amorphous InGaZnO4, In atom (bonded to 5 O and 1 H; to 6 O without the defect; 1.98 Å from the defect) at an O vacancy holding two H (charge 0; as two H on metals; the missing O was bonded to 2 In and 1 Zn; nearest metals In at 2.0 Å, In at 2.4 Å, Zn at 3.2 Å, Ga at 3.3 Å and Ga at 3.6 Å); r2SCAN (remark: such values missed their lab check, which had only other elements; a learned potential made the glass); indium-115 quadrupolar coupling C_Q: 218 MHz; electric field gradient asymmetry parameter: 0.23
amorphous In-Ga-Zn-O (In:Ga:Zn = 2:1:1), In atom (bonded to 5 O and 1 H; to 5 O without the defect; 1.96 Å from the defect) at interstitial H (charge -1; as H on metal; nearest metals Zn at 1.7 Å, In at 2.0 Å, Ga at 2.7 Å, In at 3.2 Å and In at 3.3 Å); HSE06 on r2SCAN geometries (remark: such values missed their lab check, which had only other elements; a learned potential made the glass; usually not the lowest form at this charge); indium-115 quadrupolar coupling C_Q: -98 MHz
amorphous In-Ga-Zn-O (In:Ga:Zn = 4:1:1), In atom (neighbours O at 2.13, 2.13, 2.14 and 2.14 Å; H at 1.83 Å; nearest metal Zn at 3.16 Å; 1.83 Å from the defect) at interstitial H (charge -1; as H on metal; nearest metals In at 1.8 Å, Zn at 2.1 Å, In at 2.6 Å, Zn at 2.8 Å and In at 3.0 Å); HSE06 on r2SCAN geometries (remark: such values missed their lab check, which had only other elements; a learned potential made the glass; usually not the lowest form at this charge); indium-115 quadrupolar coupling C_Q: -224 MHz; electric field gradient asymmetry parameter: 0.81
amorphous In-Ga-Zn-O (In:Ga:Zn = 10:1:1), In atom (bonded to 5 O; 3.63 Å from the defect) at an O vacancy holding one H (charge +1; as H on metal; the missing O was bonded to 3 In; nearest metals In at 2.1 Å, In at 2.2 Å, In at 2.3 Å, In at 3.5 Å and In at 3.8 Å); r2SCAN (remark: such values missed their lab check, which had only other elements; a learned potential made the glass); indium-115 quadrupolar coupling C_Q: -144 MHz; electric field gradient asymmetry parameter: 0.62
amorphous In$_2$O$_3$ (a-In$_2$O$_3$), In atom (with a share of the trapped electrons; neighbours O at 2.05, 2.07 and 2.29 Å; nearest metal In at 2.87 Å; 1.62 Å from the defect) at an O vacancy (charge 0; the missing O was bonded to 4 In; nearest metals In at 1.6 Å, In at 1.8 Å, In at 2.2 Å, In at 2.5 Å and In at 3.6 Å); HSE06 on r2SCAN geometries (remark: such values missed their lab check, which had only other elements; a learned potential made the glass); indium-115 quadrupolar coupling C_Q: -406 MHz; electric field gradient asymmetry parameter: 0.82
amorphous In-Ga oxide (In:Ga = 3:1), In atom (with a share of the trapped electrons; neighbours O at 2.15, 2.21, 2.32, 2.44 and 2.62 Å; nearest metal Ga at 2.66 Å; 1.79 Å from the defect) at an O vacancy (charge 0; the missing O was bonded to 3 In and 1 Ga; nearest metals Ga at 1.5 Å, In at 1.8 Å, In at 2.4 Å, In at 3.3 Å and Ga at 3.3 Å); r2SCAN (remark: such values missed their lab check, which had only other elements; a learned potential made the glass; the sign means little, as η is near 1); indium-115 quadrupolar coupling C_Q: 245 MHz; electric field gradient asymmetry parameter: 0.99
amorphous In-Ga-Zn-O (In:Ga:Zn = 4:2:3), In atom (bonded to 6 O; 2.58 Å from the defect) at interstitial H (charge +1; as a hydroxyl; nearest metals Zn at 2.2 Å, Zn at 2.6 Å, In at 2.6 Å, In at 2.7 Å and In at 2.8 Å); LAK on r2SCAN geometries (remark: such values missed their lab check, which had only other elements; a learned potential made the glass); indium-115 quadrupolar coupling C_Q: 193 MHz
amorphous In-Ga oxide (In:Ga = 1:1), In atom (bonded to 6 O at 2.09 to 2.43 Å), defect-free, quenched sample 4; HSE06 on r2SCAN geometries (remark: such values missed their lab check, which had only other elements; a learned potential made the glass); indium-115 quadrupolar coupling C_Q: -170 MHz